Computed values

formula & space group & functional & bulk modulus [GPa] \\
\hline
BeZn$_{3}$Te$_{4}$ & P$\bar{4}$3m & PET-MAD-S 1.6 (machine-learned potential) & 49 \\
Zr2Pt3Si4 & Cmce & GGA-PBEsol & 199 \\